Computed values

| Compound | Case | Theory | Remark | Result |
|---|---|---|---|---|
| O-site N dopant in amorphous InGaZnO (In/Ga/Zn = 3/1/1) | where the host O had one 2.00 Å bond to Ga and three bonds to In of 2.19, 2.32 and 2.34 Å | DFT-HSE06 | a learned potential made the glass; not checked against measurements, and a related check on crystals missed; a single hole may be bound too weakly; one site in one model | U_eff -0.21 eV |
| amorphous In-Ga oxide (In:Ga = 1:1) | O atom (bonded to 1 In and 2 Ga; 2.78 Å from the defect) at an O vacancy holding one H (charge +1; as H on metal; the missing O was bonded to 1 In and 3 Ga; nearest metals Ga at 1.8 Å, In at 2.0 Å, Ga at 2.5 Å, Ga at 2.7 Å and Ga at 3.0 Å) | DFT-r2SCAN | not checked against measurements; a learned potential made the glass; without the cell's charged background, about 0.2 eV higher per unit of positive charge; with the core hole its sign may differ | initial-state O 1s binding energy relative to the average for oxygen in the defect-free film 0.02 eV; O 1s binding energy shift in the initial-state approximation, relative to the same atom without the defect 0.16 eV |